Calculated properties

Within MACE-MPA-0 (machine-learned potential), Mn2Co3Ni3 (P-4m2) (+1% uniaxial strain along [001]) is found to have an energy relative to the unstrained structure of 0.643 meV/atom and a uniaxial stress (tension positive) of 1.841 GPa.

Within r²SCAN+rVV10, rhombohedral AlInO3 (R3m) (-1% equibiaxial strain in (11-20)) is found to have an energy relative to the unstrained structure of 2.349 meV/atom and an average in-plane stress (σ_xx + σ_yy)/2 (tensile > 0) of -3.312 GPa.

tetragonal ZrHf3O8 (P-42m) (uniaxial strain ε = -1% along [001]) was studied in r2SCAN, where its energy relative to the unstrained structure equals 1.063 meV/atom and its uniaxial stress (tension positive) equals -3.110 GPa.

Within PET-OMat-S (machine-learned potential), orthorhombic Ni8CoFe2Mn (Pmm2) ((010) in-plane biaxial strain of +1.6%, no out-of-plane cell relaxation) is found to have an energy relative to the unstrained structure of 6.710 meV/atom and an average in-plane stress (σ_xx + σ_yy)/2 (tensile > 0) of 5.879 GPa.

Within MACE-MPA-0 (machine-learned potential), orthorhombic Fe2Co (Fmmm) (-3% equibiaxial strain in (001)) is found to have an energy relative to the unstrained structure of 28.19 meV/atom and an average in-plane stress (σ_xx + σ_yy)/2 (tensile > 0) of -13.45 GPa.

HfTiO4 (Pc) (-0.5% biaxial strain in the (010) plane) was studied in PET-OMat-S (machine-learned potential), where its energy relative to the unstrained structure equals 0.698 meV/atom and its average in-plane stress (σ_xx + σ_yy)/2 (tensile > 0) equals -2.071 GPa.

Within CHGNet 0.3.0 (machine-learned potential), LaNbO4 (I41/a) (+4.5% shear strain between [110] and [001]) is found to have an energy relative to the unstrained structure of 0.966 meV/atom and a σ_shear of 0.790 GPa.

Within PBEsol, orthorhombic Al3GaAs4 (Amm2) (+1.2% equibiaxial strain in (100)) is found to have an energy relative to the unstrained structure of 2.953 meV/atom and an average in-plane stress (σ_xx + σ_yy)/2 (tensile > 0) of 1.750 GPa.